Simulation summary

Within r2SCAN with HSE06 band edges, a Sc3CoC4/AlN(000-1) stack (remark: this method failed its lab check) is found to have an electron barrier of 1.70 eV and a hole barrier of 3.91 eV. a ScGe/CdSe(10-10) stack was studied in r2SCAN with HSE06 band edges (remark: this method failed its lab check), where its electron barrier equals -0.32 eV and its hole barrier equals 1.73 eV.